Relaxed structures from a DFT study of these cases:
- tetrakis(dimethylamido)hafnium adsorbed on a full inhibitor layer of (dimethylamino)trimethylsilane (bound by SiMe3(NMe2) + H* → SiC3H9* + C2H7N; 2.3 per nm²) on hydroxylated rutile SnO2(110), with 4.7 terminal OH and 4.7 bridging OH per nm²
- the reaction O-[C3H9Si]* + Hf(NMe2)4 → O-Hf(NMe2)3* + [C3H9Si]NMe2 (Hf(NMe2)4 = tetrakis(dimethylamido)hafnium) at a full inhibitor layer of (dimethylamino)trimethylsilane (bound by SiMe3(NMe2) + H* → SiC3H9* + C2H7N; 2.3 per nm²) on hydroxylated rutile SnO2(110), with 4.7 terminal OH and 4.7 bridging OH per nm²
- the reaction O-H* + Hf(NMe2)4 → O-Hf(NMe2)3* + HNMe2 (Hf(NMe2)4 = tetrakis(dimethylamido)hafnium) at a full inhibitor layer of (dimethylamino)trimethylsilane (bound by SiMe3(NMe2) + H* → SiC3H9* + C2H7N; 2.3 per nm²) on hydroxylated rutile SnO2(110), with 4.7 terminal OH and 4.7 bridging OH per nm²
- tetrakis(dimethylamido)hafnium adsorbed on a full inhibitor layer of (dimethylamino)trimethylsilane (bound by SiMe3(NMe2) + H* → SiC3H9* + C2H7N; 2.3 per nm²), less one molecule per cell, on hydroxylated rutile SnO2(110), with 4.7 terminal OH and 4.7 bridging OH per nm²
- the reaction O-H* + Hf(NMe2)4 → O-Hf(NMe2)3* + HNMe2 (Hf(NMe2)4 = tetrakis(dimethylamido)hafnium) at a full inhibitor layer of (dimethylamino)trimethylsilane (bound by SiMe3(NMe2) + H* → SiC3H9* + C2H7N; 2.3 per nm²), less one molecule per cell, on hydroxylated rutile SnO2(110), with 4.7 terminal OH and 4.7 bridging OH per nm²
- the reaction O-[C3H9Si]* + Hf(NMe2)4 → O-Hf(NMe2)3* + [C3H9Si]NMe2 (Hf(NMe2)4 = tetrakis(dimethylamido)hafnium) at a full inhibitor layer of (dimethylamino)trimethylsilane (bound by SiMe3(NMe2) + H* → SiC3H9* + C2H7N; 2.3 per nm²), less one molecule per cell, on hydroxylated rutile SnO2(110), with 4.7 terminal OH and 4.7 bridging OH per nm²

They can include metastable forms and reference structures, such as a clean host or a free molecule. Learned potentials proposed many of the starting structures, and made any amorphous part.

A slab (C9H48O108Si3Sn48), relaxed in r2SCAN+rVV10 with the first 90 atoms held:
216
Lattice="11.7086 0 0 4.0184 10.9974 0 0 0 32.5" pbc="T T F"
H 0.828 0.143 6.004
H 3.453 1.976 6.006
H 6.062 3.806 6
H 8.692 5.643 6.003
H 11.317 7.475 6.007
H 13.927 9.304 6.001
O 2.922 1.295 6.444
O 5.537 3.125 6.444
O 8.164 4.962 6.444
O 10.786 6.794 6.445
O 13.402 8.622 6.445
O 4.319 10.459 6.444
H 6.565 1.755 6.693
H 9.187 3.588 6.692
H 11.807 5.422 6.694
H 2.718 7.256 6.695
H 5.341 9.089 6.694
H 7.963 10.921 6.693
O 7.095 1.01 7.107
O 9.716 2.843 7.107
O 12.337 4.676 7.109
O 3.249 6.51 7.108
O 5.871 8.343 7.108
O 8.492 10.176 7.108
O 9.669 0.12 8.24
O 12.29 1.953 8.241
O 3.202 3.786 8.242
O 5.824 5.619 8.24
O 8.445 7.452 8.241
O 11.066 9.284 8.242
Sn 2.659 1.777 8.392
Sn 5.279 3.61 8.392
Sn 7.901 5.443 8.391
Sn 10.522 7.275 8.392
Sn 13.143 9.109 8.392
Sn 4.056 10.942 8.392
Sn 8.5 1.793 8.464
Sn 11.122 3.626 8.466
Sn 2.034 5.459 8.466
Sn 4.655 7.292 8.465
Sn 7.277 9.125 8.466
Sn 9.898 10.958 8.466
O 4.719 1.633 8.638
O 7.339 3.466 8.635
O 9.961 5.299 8.638
O 12.582 7.132 8.639
O 3.494 8.965 8.635
O 6.116 10.798 8.637
O 7.262 0.776 9.745
O 9.883 2.609 9.745
O 12.504 4.442 9.746
O 3.417 6.274 9.745
O 6.038 8.107 9.745
O 8.659 9.94 9.746
O 11.658 0.071 10.449
O 2.571 1.904 10.45
O 5.192 3.738 10.449
O 7.813 5.571 10.449
O 10.434 7.403 10.45
O 13.055 9.236 10.45
Sn 1.314 0.911 11.747
O 5.114 1.058 11.712
Sn 3.936 2.744 11.747
O 7.735 2.891 11.712
Sn 6.556 4.577 11.747
O 10.356 4.724 11.713
Sn 9.178 6.41 11.747
O 12.977 6.557 11.713
Sn 11.799 8.243 11.747
O 3.89 8.39 11.713
Sn 14.42 10.076 11.748
O 6.511 10.223 11.714
Sn 7.173 0.905 11.802
Sn 9.794 2.737 11.802
Sn 12.415 4.57 11.802
Sn 3.328 6.403 11.802
Sn 5.949 8.236 11.802
Sn 8.57 10.069 11.803
O 9.226 0.759 11.857
O 11.847 2.592 11.857
O 2.76 4.425 11.858
O 5.381 6.258 11.858
O 8.002 8.091 11.858
O 10.623 9.924 11.857
O 2.657 1.782 13.054
O 5.278 3.615 13.054
O 7.899 5.448 13.054
O 10.52 7.281 13.055
O 13.141 9.114 13.055
O 4.054 10.947 13.054
O 9.743 2.811 13.848
O 3.277 6.477 13.848
O 8.52 10.143 13.848
O 7.12 0.977 13.85
O 12.363 4.642 13.85
O 5.896 8.308 13.851
O 9.641 0.165 15.044
O 12.261 2 15.044
O 3.175 3.831 15.043
O 5.795 5.666 15.044
O 8.417 7.496 15.044
O 11.037 9.332 15.044
Sn 11.694 0.021 15.098
Sn 2.605 1.854 15.099
Sn 5.228 3.687 15.097
Sn 7.848 5.52 15.099
Sn 10.47 7.353 15.098
Sn 13.09 9.186 15.1
Sn 5.84 0.013 15.161
O 4.664 1.7 15.189
Sn 8.468 1.848 15.152
O 7.287 3.533 15.195
Sn 11.082 3.679 15.161
O 9.906 5.366 15.189
Sn 13.711 5.514 15.153
O 12.53 7.199 15.195
Sn 4.616 7.345 15.161
O 3.44 9.031 15.189
Sn 7.244 9.179 15.153
O 6.064 10.865 15.195
O 7.212 0.856 16.451
O 9.831 2.674 16.459
O 12.454 4.522 16.451
O 3.365 6.34 16.459
O 5.988 8.188 16.451
O 8.607 10.006 16.46
O 11.611 0.146 17.152
O 2.508 1.99 17.156
O 5.145 3.811 17.152
O 7.75 5.656 17.156
O 10.387 7.477 17.152
O 12.993 9.322 17.156
O 5.045 1.115 18.222
O 10.288 4.781 18.222
O 3.821 8.447 18.222
O 7.699 2.964 18.298
O 12.942 6.629 18.298
O 6.475 10.295 18.298
Sn 1.279 0.963 18.434
Sn 3.901 2.797 18.427
Sn 6.522 4.629 18.434
Sn 9.143 6.463 18.427
Sn 11.764 8.295 18.435
Sn 14.386 10.129 18.428
Sn 7.115 0.983 18.496
Sn 9.746 2.808 18.535
Sn 12.357 4.649 18.496
Sn 3.28 6.474 18.535
Sn 5.891 8.315 18.496
Sn 8.522 10.14 18.535
O 9.193 0.804 18.673
O 11.821 2.634 18.666
O 2.726 4.47 18.673
O 5.354 6.3 18.667
O 7.969 8.136 18.673
O 10.597 9.966 18.667
O 2.682 1.756 19.795
O 5.315 3.567 19.78
O 7.924 5.422 19.795
O 10.557 7.233 19.78
O 13.167 9.087 19.795
O 4.091 10.899 19.781
H 3.21 1.025 20.219
H 5.849 2.791 20.164
H 8.452 4.692 20.219
H 11.092 6.456 20.164
H 13.694 8.357 20.218
H 4.625 10.124 20.165
O 6.736 1.444 20.421
O 11.978 5.109 20.421
O 5.513 8.775 20.422
O 9.558 3.31 20.48
O 3.09 6.975 20.48
O 8.333 10.641 20.48
H 6.099 0.791 20.753
H 11.339 4.457 20.752
H 4.875 8.123 20.753
H 8.737 0.415 21.51
H 2.267 4.081 21.512
H 7.508 7.747 21.515
H 10.477 0.487 21.837
H 4.008 4.15 21.832
H 9.251 7.816 21.827
Si 9.47 2.729 22.037
Si 3.005 6.394 22.037
Si 8.248 10.059 22.037
C 9.5 0.872 22.138
C 3.033 4.536 22.137
C 8.277 8.202 22.137
H 7.036 3.127 22.283
H 12.279 6.784 22.293
H 5.814 10.451 22.294
H 5.435 6.663 22.547
H 10.679 10.325 22.548
H 11.899 2.994 22.557
H 2.719 0.894 22.754
C 7.934 3.468 22.8
H 7.962 4.561 22.759
C 13.179 7.133 22.802
H 13.201 8.226 22.751
C 6.714 10.798 22.803
H 5.777 0.789 23.006
C 10.96 3.367 22.975
H 11.015 4.459 23.005
C 4.497 7.03 22.973
H 4.548 8.122 23.01
C 9.741 10.695 22.972
H 9.32 0.561 23.172
H 2.857 4.226 23.172
H 8.106 7.891 23.172
H 7.846 3.183 23.851
H 13.097 6.856 23.856
H 6.632 10.519 23.857
H 10.907 3.018 24.01
H 4.45 6.673 24.006
H 9.693 10.341 24.006

A slab (C17H72HfN4O108Si3Sn48), relaxed in r2SCAN+rVV10 with the first 90 atoms held:
253
Lattice="11.7086 0 0 4.0184 10.9974 0 0 0 37.5" pbc="T T F"
H 0.828 0.143 6.003
H 3.453 1.976 6.006
H 6.062 3.806 6
H 8.692 5.643 6.003
H 11.317 7.475 6.007
H 13.927 9.304 6.001
O 2.922 1.295 6.444
O 5.537 3.125 6.444
O 8.164 4.962 6.444
O 10.786 6.794 6.445
O 13.402 8.622 6.445
O 4.319 10.459 6.444
H 6.565 1.755 6.693
H 9.187 3.588 6.692
H 11.807 5.422 6.694
H 2.718 7.256 6.695
H 5.341 9.089 6.694
H 7.963 10.921 6.693
O 7.095 1.01 7.107
O 9.716 2.843 7.107
O 12.337 4.676 7.109
O 3.249 6.51 7.108
O 5.871 8.343 7.108
O 8.492 10.176 7.108
O 9.669 0.12 8.24
O 12.29 1.953 8.241
O 3.202 3.786 8.242
O 5.824 5.619 8.24
O 8.445 7.452 8.241
O 11.066 9.284 8.242
Sn 2.659 1.777 8.392
Sn 5.279 3.61 8.392
Sn 7.901 5.443 8.391
Sn 10.522 7.275 8.392
Sn 13.143 9.109 8.392
Sn 4.056 10.942 8.392
Sn 8.5 1.793 8.465
Sn 11.122 3.626 8.466
Sn 2.034 5.459 8.466
Sn 4.655 7.292 8.465
Sn 7.277 9.125 8.466
Sn 9.898 10.958 8.466
O 4.719 1.633 8.638
O 7.339 3.466 8.635
O 9.961 5.299 8.638
O 12.582 7.132 8.639
O 3.494 8.965 8.635
O 6.116 10.798 8.637
O 7.262 0.776 9.745
O 9.883 2.609 9.745
O 12.504 4.442 9.746
O 3.417 6.274 9.745
O 6.038 8.107 9.745
O 8.659 9.94 9.746
O 11.658 0.071 10.449
O 2.571 1.904 10.45
O 5.192 3.738 10.449
O 7.813 5.571 10.449
O 10.434 7.403 10.45
O 13.055 9.236 10.45
Sn 1.314 0.911 11.747
O 5.114 1.058 11.712
Sn 3.936 2.744 11.747
O 7.735 2.891 11.712
Sn 6.556 4.577 11.747
O 10.356 4.724 11.713
Sn 9.178 6.41 11.747
O 12.977 6.557 11.713
Sn 11.799 8.243 11.747
O 3.89 8.39 11.713
Sn 14.42 10.076 11.748
O 6.511 10.223 11.714
Sn 7.173 0.905 11.802
Sn 9.794 2.737 11.802
Sn 12.415 4.57 11.802
Sn 3.328 6.403 11.802
Sn 5.949 8.236 11.802
Sn 8.57 10.069 11.803
O 9.226 0.759 11.857
O 11.847 2.592 11.857
O 2.76 4.425 11.858
O 5.381 6.258 11.858
O 8.002 8.091 11.858
O 10.623 9.924 11.857
O 2.657 1.782 13.054
O 5.278 3.615 13.054
O 7.899 5.448 13.054
O 10.52 7.281 13.055
O 13.141 9.114 13.055
O 4.054 10.947 13.054
O 9.732 2.786 13.85
O 12.365 4.632 13.833
O 3.304 6.479 13.844
O 8.517 10.148 13.848
O 7.124 0.982 13.856
O 5.893 8.31 13.853
O 12.259 1.997 15.04
O 3.177 3.831 15.04
O 8.418 7.494 15.038
O 11.037 9.329 15.041
Sn 11.695 0.015 15.098
O 9.638 0.159 15.086
Sn 2.607 1.85 15.096
Sn 5.234 3.685 15.095
Sn 11.071 3.664 15.116
Sn 7.861 5.523 15.119
Sn 13.722 5.516 15.096
O 5.804 5.668 15.081
Sn 10.473 7.347 15.105
Sn 7.249 9.177 15.15
Sn 13.081 9.176 15.115
Sn 5.842 0.01 15.158
O 4.663 1.7 15.201
Sn 8.467 1.847 15.178
O 7.293 3.537 15.212
O 9.916 5.351 15.171
O 12.539 7.185 15.172
Sn 4.622 7.348 15.172
O 3.435 9.028 15.204
O 6.063 10.865 15.205
O 12.454 4.523 16.386
O 7.207 0.855 16.453
O 9.845 2.711 16.488
O 3.334 6.335 16.461
O 5.988 8.194 16.452
O 8.609 10.002 16.458
O 10.422 7.416 17.141
O 11.604 0.162 17.159
O 2.482 2.018 17.158
O 5.141 3.823 17.152
O 7.847 5.641 17.198
O 12.97 9.238 17.192
O 5.037 1.109 18.21
O 3.818 8.44 18.201
O 7.706 2.958 18.282
O 6.475 10.303 18.295
Sn 1.285 0.953 18.445
Sn 3.914 2.78 18.416
Sn 6.55 4.635 18.422
Sn 12.392 4.604 18.357
O 10.382 4.772 18.438
Sn 14.367 10.111 18.41
Sn 7.111 0.986 18.493
Sn 3.298 6.466 18.521
Sn 9.192 6.501 18.547
O 12.933 6.549 18.473
Sn 5.888 8.322 18.494
Sn 11.707 8.261 18.533
Sn 8.527 10.127 18.533
Sn 9.748 2.794 18.575
O 5.366 6.295 18.632
O 9.19 0.791 18.658
O 11.854 2.655 18.739
O 2.712 4.448 18.72
O 7.934 8.15 18.673
O 10.591 9.999 18.659
O 2.691 1.757 19.801
O 5.316 3.563 19.763
O 7.913 5.401 19.83
O 10.499 7.324 19.801
O 13.182 9.087 19.821
O 4.074 10.897 19.774
H 3.227 1.015 20.203
H 5.848 2.787 20.155
H 13.718 8.376 20.248
H 4.607 10.12 20.16
H 8.419 4.667 20.267
O 6.7 1.434 20.42
O 5.462 8.761 20.42
O 9.431 3.174 20.511
O 3.225 6.998 20.471
O 8.289 10.673 20.48
H 6.033 0.79 20.71
H 4.756 8.134 20.663
H 2.14 4.19 21.386
H 8.59 0.215 21.539
H 7.359 7.843 21.527
H 12.626 5.462 21.621
H 9.117 7.896 21.639
H 10.348 0.285 21.74
H 5.064 4.659 21.767
Si 9.372 2.537 22.032
C 1.854 5.045 22.01
Si 3.222 6.312 21.976
Si 8.118 10.11 22.031
C 9.397 0.675 22.108
C 8.192 8.257 22.097
H 5.655 10.425 22.245
H 5.679 6.231 22.282
H 6.935 2.805 22.422
C 4.853 5.523 22.396
H 11.79 2.789 22.526
H 11.594 7.987 22.581
H 2.509 0.901 22.7
H 7.784 4.319 22.727
H 10.508 10.52 22.696
C 6.54 10.806 22.754
H 5.499 0.957 22.944
C 7.84 3.233 22.853
H 13.88 8.418 22.861
C 10.86 3.122 22.994
H 13.355 4.656 23.008
H 10.553 6.601 22.977
C 9.523 10.863 23.024
H 10.886 4.211 23.072
C 2.997 7.761 23.14
H 8.123 7.847 23.11
H 3.913 8.361 23.129
H 9.301 0.372 23.156
H 4.851 5.191 23.439
C 11.29 7.294 23.375
H 12.165 6.739 23.713
H 6.461 10.533 23.811
H 7.834 3.004 23.925
H 10.833 2.712 24.009
H 9.418 10.634 24.089
H 2.838 7.435 24.172
H 9.891 8.492 24.193
H 11.982 9.701 24.3
H 8.534 4.958 24.518
N 10.714 7.999 24.53
O 8.983 5.79 24.677
C 11.654 8.992 25.067
H 12.078 4.463 25.208
H 13.597 5.337 25.469
H 12.528 8.468 25.453
H 8.051 8.733 25.452
H 11.181 9.536 25.885
C 12.686 4.965 25.966
Hf 9.97 6.436 26.248
C 8.246 9.03 26.486
H 8.652 10.056 26.474
N 11.944 6.03 26.6
H 13.01 4.201 26.691
H 7.27 9.085 26.994
H 7.286 5.609 27.135
N 9.133 8.097 27.137
H 13.654 7.131 27.197
H 7.468 3.899 27.566
N 9.247 5.045 27.632
C 12.729 6.699 27.612
C 7.817 4.919 27.795
H 12.166 7.52 28.067
H 9.682 3.089 28.303
H 11.032 4.242 28.358
H 13.032 6.014 28.42
C 9.956 4.139 28.498
C 9.296 8.396 28.54
H 9.762 9.381 28.703
H 7.503 5.138 28.829
H 9.921 7.642 29.026
H 8.329 8.405 29.067
H 9.726 4.326 29.56

A slab (C15H65HfN3O108Si3Sn48), relaxed in r2SCAN+rVV10 with the first 90 atoms held:
243
Lattice="11.7086 0 0 4.0184 10.9974 0 0 0 37.5" pbc="T T F"
H 0.828 0.143 6.003
H 3.453 1.976 6.006
H 6.062 3.806 6
H 8.692 5.643 6.003
H 11.317 7.475 6.007
H 13.927 9.304 6.001
O 2.922 1.295 6.444
O 5.537 3.125 6.444
O 8.164 4.962 6.444
O 10.786 6.794 6.445
O 13.402 8.622 6.445
O 4.319 10.459 6.444
H 6.565 1.755 6.693
H 9.187 3.588 6.692
H 11.807 5.422 6.694
H 2.718 7.256 6.695
H 5.341 9.089 6.694
H 7.963 10.921 6.693
O 7.095 1.01 7.107
O 9.716 2.843 7.107
O 12.337 4.676 7.109
O 3.249 6.51 7.108
O 5.871 8.343 7.108
O 8.492 10.176 7.108
O 9.669 0.12 8.24
O 12.29 1.953 8.241
O 3.202 3.786 8.242
O 5.824 5.619 8.24
O 8.445 7.452 8.241
O 11.066 9.284 8.242
Sn 2.659 1.777 8.392
Sn 5.279 3.61 8.392
Sn 7.901 5.443 8.391
Sn 10.522 7.275 8.392
Sn 13.143 9.109 8.392
Sn 4.056 10.942 8.392
Sn 8.5 1.793 8.465
Sn 11.122 3.626 8.466
Sn 2.034 5.459 8.466
Sn 4.655 7.292 8.465
Sn 7.277 9.125 8.466
Sn 9.898 10.958 8.466
O 4.719 1.633 8.638
O 7.339 3.466 8.635
O 9.961 5.299 8.638
O 12.582 7.132 8.639
O 3.494 8.965 8.635
O 6.116 10.798 8.637
O 7.262 0.776 9.745
O 9.883 2.609 9.745
O 12.504 4.442 9.746
O 3.417 6.274 9.745
O 6.038 8.107 9.745
O 8.659 9.94 9.746
O 11.658 0.071 10.449
O 2.571 1.904 10.45
O 5.192 3.738 10.449
O 7.813 5.571 10.449
O 10.434 7.403 10.45
O 13.055 9.236 10.45
Sn 1.314 0.911 11.747
O 5.114 1.058 11.712
Sn 3.936 2.744 11.747
O 7.735 2.891 11.712
Sn 6.556 4.577 11.747
O 10.356 4.724 11.713
Sn 9.178 6.41 11.747
O 12.977 6.557 11.713
Sn 11.799 8.243 11.747
O 3.89 8.39 11.713
Sn 14.42 10.076 11.748
O 6.511 10.223 11.714
Sn 7.173 0.905 11.802
Sn 9.794 2.737 11.802
Sn 12.415 4.57 11.802
Sn 3.328 6.403 11.802
Sn 5.949 8.236 11.802
Sn 8.57 10.069 11.803
O 9.226 0.759 11.857
O 11.847 2.592 11.857
O 2.76 4.425 11.858
O 5.381 6.258 11.858
O 8.002 8.091 11.858
O 10.623 9.924 11.857
O 2.657 1.782 13.054
O 5.278 3.615 13.054
O 7.899 5.448 13.054
O 10.52 7.281 13.055
O 13.141 9.114 13.055
O 4.054 10.947 13.054
O 9.732 2.788 13.848
O 12.364 4.633 13.831
O 3.302 6.48 13.842
O 8.516 10.149 13.846
O 7.124 0.983 13.855
O 5.893 8.31 13.851
O 12.259 1.998 15.034
O 3.177 3.831 15.036
O 8.419 7.495 15.037
O 11.037 9.328 15.039
Sn 11.694 0.016 15.098
O 9.638 0.16 15.08
Sn 2.606 1.851 15.095
Sn 5.234 3.686 15.095
Sn 11.071 3.665 15.116
Sn 7.861 5.524 15.12
Sn 13.722 5.516 15.096
O 5.804 5.669 15.075
Sn 10.472 7.348 15.11
Sn 7.248 9.177 15.149
Sn 13.081 9.177 15.117
Sn 5.842 0.011 15.157
O 4.663 1.701 15.197
Sn 8.467 1.847 15.177
O 7.293 3.537 15.206
O 9.917 5.353 15.171
O 12.538 7.186 15.173
Sn 4.622 7.35 15.171
O 3.435 9.028 15.198
O 6.063 10.865 15.199
O 12.454 4.521 16.383
O 5.989 8.193 16.45
O 7.209 0.853 16.45
O 9.845 2.712 16.484
O 3.334 6.336 16.454
O 8.61 10.001 16.453
O 5.142 3.825 17.149
O 11.603 0.165 17.153
O 2.482 2.016 17.154
O 7.845 5.642 17.195
O 10.418 7.423 17.152
O 12.969 9.239 17.191
O 5.04 1.11 18.196
O 3.816 8.443 18.185
O 7.702 2.959 18.27
O 6.474 10.302 18.285
Sn 1.285 0.953 18.444
Sn 3.916 2.778 18.412
Sn 6.548 4.637 18.423
Sn 12.394 4.603 18.356
O 10.384 4.779 18.421
Sn 14.366 10.114 18.408
Sn 7.111 0.986 18.493
Sn 3.295 6.471 18.513
Sn 9.19 6.5 18.55
O 12.926 6.55 18.461
Sn 5.884 8.325 18.496
Sn 11.709 8.262 18.541
Sn 8.527 10.128 18.527
Sn 9.745 2.8 18.572
O 5.365 6.3 18.63
O 9.19 0.797 18.653
O 11.852 2.657 18.734
O 2.715 4.449 18.69
O 7.933 8.148 18.672
O 10.593 9.995 18.654
O 2.696 1.753 19.793
O 5.311 3.57 19.763
O 7.915 5.398 19.825
O 10.502 7.315 19.821
O 13.18 9.092 19.818
O 4.074 10.901 19.765
H 3.23 1.011 20.201
H 5.841 2.794 20.158
H 4.605 10.116 20.154
H 8.427 4.656 20.252
H 13.712 8.383 20.256
O 6.701 1.443 20.413
O 5.424 8.785 20.412
O 9.418 3.218 20.494
O 3.203 7 20.455
O 8.294 10.671 20.463
H 6.053 0.789 20.724
H 4.723 8.152 20.659
H 2.278 4.082 21.214
H 8.866 7.767 21.441
H 12.658 5.251 21.498
H 8.605 0.249 21.605
H 10.372 0.384 21.622
H 7.11 7.847 21.64
H 5.191 4.875 21.727
C 1.914 4.882 21.866
Si 3.152 6.271 21.944
Si 9.363 2.594 22.027
H 10.83 7.078 21.969
C 8.059 8.201 22.035
Si 8.185 10.048 22.002
C 9.45 0.738 22.088
H 5.79 10.628 22.305
H 6.918 2.807 22.387
C 4.832 5.632 22.424
H 10.621 10.054 22.428
H 5.569 6.44 22.452
H 11.762 2.803 22.575
H 7.73 4.342 22.699
H 2.811 0.987 22.77
C 7.809 3.258 22.825
H 1.716 4.436 22.841
H 13.387 8.046 22.836
C 6.724 10.896 22.804
O 11.096 7.016 22.895
C 9.751 10.506 22.914
H 5.913 0.584 22.994
C 10.836 3.214 22.985
H 10.919 4.303 22.98
H 3.389 8.49 22.973
H 9.478 0.43 23.137
C 14.381 7.668 23.082
H 8.183 7.852 23.063
H 4.801 5.18 23.421
H 7.803 3.049 23.899
H 9.709 10.108 23.934
H 6.635 10.609 23.856
H 10.764 2.888 24.028
H 12.321 9.757 23.977
H 14.378 7.383 24.137
H 7.196 6.358 24.373
H 8.613 5.325 24.59
H 13.286 5.549 24.821
Hf 10.757 7.087 24.803
C 8.011 6.108 25.068
C 12.396 9.789 25.062
H 12.759 3.895 25.166
H 13.464 9.795 25.328
N 8.832 7.256 25.401
H 7.277 8.686 25.374
H 11.967 10.745 25.398
C 12.768 4.925 25.554
N 11.71 8.666 25.653
N 11.433 5.421 25.798
H 7.558 5.659 25.965
C 8.076 8.311 26.032
H 8.729 9.149 26.283
H 10.626 3.575 26.441
H 13.373 4.925 26.474
C 10.738 4.619 26.776
H 9.743 5.02 26.971
H 7.594 7.963 26.958
C 11.798 8.675 27.101
H 12.843 8.619 27.443
H 11.264 7.822 27.531
H 11.362 9.592 27.523
H 11.285 4.588 27.731

A slab (C9H48O108Si3Sn48), relaxed in r2SCAN+rVV10 with the first 90 atoms held:
216
Lattice="11.7086 0 0 4.0184 10.9974 0 0 0 32.5" pbc="T T F"
H 0.828 0.143 6.004
H 3.453 1.976 6.006
H 6.062 3.806 6
H 8.692 5.643 6.003
H 11.317 7.475 6.007
H 13.927 9.304 6.001
O 2.922 1.295 6.444
O 5.537 3.125 6.444
O 8.164 4.962 6.444
O 10.786 6.794 6.445
O 13.402 8.622 6.445
O 4.319 10.459 6.444
H 6.565 1.755 6.693
H 9.187 3.588 6.692
H 11.807 5.422 6.694
H 2.718 7.256 6.695
H 5.341 9.089 6.694
H 7.963 10.921 6.693
O 7.095 1.01 7.107
O 9.716 2.843 7.107
O 12.337 4.676 7.109
O 3.249 6.51 7.108
O 5.871 8.343 7.108
O 8.492 10.176 7.108
O 9.669 0.12 8.24
O 12.29 1.953 8.241
O 3.202 3.786 8.242
O 5.824 5.619 8.24
O 8.445 7.452 8.241
O 11.066 9.284 8.242
Sn 2.659 1.777 8.392
Sn 5.279 3.61 8.392
Sn 7.901 5.443 8.391
Sn 10.522 7.275 8.392
Sn 13.143 9.109 8.392
Sn 4.056 10.942 8.392
Sn 8.5 1.793 8.464
Sn 11.122 3.626 8.466
Sn 2.034 5.459 8.466
Sn 4.655 7.292 8.465
Sn 7.277 9.125 8.466
Sn 9.898 10.958 8.466
O 4.719 1.633 8.638
O 7.339 3.466 8.635
O 9.961 5.299 8.638
O 12.582 7.132 8.639
O 3.494 8.965 8.635
O 6.116 10.798 8.637
O 7.262 0.776 9.745
O 9.883 2.609 9.745
O 12.504 4.442 9.746
O 3.417 6.274 9.745
O 6.038 8.107 9.745
O 8.659 9.94 9.746
O 11.658 0.071 10.449
O 2.571 1.904 10.45
O 5.192 3.738 10.449
O 7.813 5.571 10.449
O 10.434 7.403 10.45
O 13.055 9.236 10.45
Sn 1.314 0.911 11.747
O 5.114 1.058 11.712
Sn 3.936 2.744 11.747
O 7.735 2.891 11.712
Sn 6.556 4.577 11.747
O 10.356 4.724 11.713
Sn 9.178 6.41 11.747
O 12.977 6.557 11.713
Sn 11.799 8.243 11.747
O 3.89 8.39 11.713
Sn 14.42 10.076 11.748
O 6.511 10.223 11.714
Sn 7.173 0.905 11.802
Sn 9.794 2.737 11.802
Sn 12.415 4.57 11.802
Sn 3.328 6.403 11.802
Sn 5.949 8.236 11.802
Sn 8.57 10.069 11.803
O 9.226 0.759 11.857
O 11.847 2.592 11.857
O 2.76 4.425 11.858
O 5.381 6.258 11.858
O 8.002 8.091 11.858
O 10.623 9.924 11.857
O 2.657 1.782 13.054
O 5.278 3.615 13.054
O 7.899 5.448 13.054
O 10.52 7.281 13.055
O 13.141 9.114 13.055
O 4.054 10.947 13.054
O 9.743 2.811 13.848
O 3.277 6.477 13.848
O 8.52 10.143 13.848
O 7.12 0.977 13.85
O 12.363 4.642 13.85
O 5.896 8.308 13.851
O 9.641 0.165 15.044
O 12.261 2 15.044
O 3.175 3.831 15.043
O 5.795 5.666 15.044
O 8.417 7.496 15.044
O 11.037 9.332 15.044
Sn 11.694 0.021 15.097
Sn 2.605 1.854 15.099
Sn 5.228 3.687 15.097
Sn 7.848 5.52 15.1
Sn 10.47 7.353 15.098
Sn 13.09 9.186 15.1
Sn 5.84 0.013 15.162
O 4.664 1.7 15.189
Sn 8.468 1.848 15.153
O 7.288 3.533 15.195
Sn 11.082 3.679 15.161
O 9.906 5.366 15.189
Sn 13.711 5.514 15.152
O 12.53 7.199 15.195
Sn 4.616 7.345 15.161
O 3.44 9.031 15.189
Sn 7.244 9.179 15.153
O 6.064 10.865 15.195
O 7.212 0.856 16.451
O 9.831 2.674 16.459
O 12.454 4.522 16.45
O 3.365 6.34 16.459
O 5.988 8.188 16.451
O 8.608 10.006 16.46
O 11.611 0.145 17.152
O 2.508 1.99 17.156
O 5.145 3.811 17.152
O 7.75 5.656 17.157
O 10.387 7.477 17.152
O 12.993 9.322 17.156
O 5.045 1.116 18.222
O 10.288 4.781 18.222
O 3.821 8.447 18.222
O 7.699 2.964 18.299
O 12.942 6.629 18.298
O 6.476 10.295 18.298
Sn 1.279 0.963 18.434
Sn 3.901 2.797 18.427
Sn 6.521 4.629 18.435
Sn 9.143 6.463 18.428
Sn 11.764 8.295 18.434
Sn 14.386 10.129 18.427
Sn 7.115 0.983 18.496
Sn 9.746 2.808 18.535
Sn 12.357 4.649 18.495
Sn 3.28 6.474 18.534
Sn 5.891 8.315 18.496
Sn 8.522 10.14 18.535
O 9.193 0.804 18.673
O 11.821 2.634 18.666
O 2.727 4.47 18.673
O 5.354 6.3 18.667
O 7.969 8.136 18.674
O 10.597 9.966 18.667
O 2.682 1.756 19.795
O 5.314 3.568 19.781
O 7.924 5.422 19.796
O 10.557 7.232 19.781
O 13.167 9.087 19.795
O 4.091 10.899 19.78
H 3.209 1.026 20.219
H 5.848 2.792 20.165
H 8.451 4.692 20.22
H 11.092 6.457 20.164
H 13.695 8.356 20.218
H 4.625 10.123 20.164
O 6.736 1.444 20.422
O 11.98 5.109 20.421
O 5.512 8.775 20.422
O 9.558 3.308 20.48
O 3.091 6.976 20.48
O 8.333 10.641 20.48
H 6.099 0.791 20.754
H 11.344 4.456 20.754
H 4.874 8.123 20.753
H 8.73 0.413 21.512
H 2.295 4.078 21.486
H 7.506 7.748 21.519
H 10.472 0.479 21.826
H 9.249 7.818 21.825
H 4.023 4.156 21.873
Si 9.475 2.724 22.036
Si 3.001 6.395 22.037
Si 8.247 10.061 22.038
C 9.499 0.867 22.135
C 3.035 4.538 22.14
C 8.277 8.204 22.138
H 7.043 3.135 22.283
H 12.274 6.782 22.287
H 5.812 10.458 22.286
H 11.907 2.983 22.544
H 5.43 6.676 22.554
H 10.676 10.324 22.555
H 13.194 8.225 22.747
H 2.719 0.896 22.758
C 7.943 3.466 22.805
H 7.977 4.559 22.774
C 13.172 7.132 22.798
C 6.711 10.8 22.801
H 5.776 0.793 23.002
C 10.971 3.355 22.97
H 11.028 4.446 23.006
C 4.488 7.038 22.977
H 4.534 8.129 23.015
C 9.738 10.699 22.974
H 9.326 0.556 23.17
H 2.82 4.228 23.167
H 8.109 7.894 23.174
H 7.851 3.17 23.853
H 13.089 6.856 23.852
H 6.624 10.516 23.853
H 10.923 2.999 24.003
H 4.44 6.68 24.009
H 9.685 10.351 24.009
